Calculated properties

α-cristobalite SiO2(101) with 4.9 single silanols per nm², band of the O-H stretch of weakly hydrogen-bonded OH bonded to Si (the lower in wavenumber of 2 such; one mode per cell) at the reacting site before the step Hf-O-H* + AlMe3 → Hf-O-AlMe2* + CH4 (earlier: HfCl4 binds at O-H and loses Cl as HCl, then H2O replaces the grafted group's Cl with OH, releasing HCl (three times)), 1.6 nm² cell; r2SCAN+rVV10 (remark: such values missed their lab check in r2SCAN+rVV10); harmonic normal-mode frequency: 3683 cm^-1; harmonic frequency with H replaced by D: 2683 cm^-1